We ran hybrid DFT (HSE06) on scandium niobate in C2/m (remark: without LO-TO splitting) and found that its highest-frequency Γ mode without LO–TO splitting is 886 cm-1. We ran DFT-PBEsol on CsCd2BO3BrCl in R3 (remark: without LO-TO splitting) and found that its highest-frequency Γ mode without LO–TO splitting is 1223 cm-1. We ran DFT-PBEsol on InAl3P3Bi in P3m1 (under an applied pressure of 4.5 GPa) (remark: without LO-TO splitting) and found that its highest-frequency Γ mode without LO–TO splitting is 460 cm-1. We ran DFT (r2SCAN) on LiAg4H5 in I4/m (with the lattice vectors of LiAg4F5) (remark: without LO-TO splitting) and found that its highest-frequency Γ mode without LO–TO splitting is 1146 cm-1.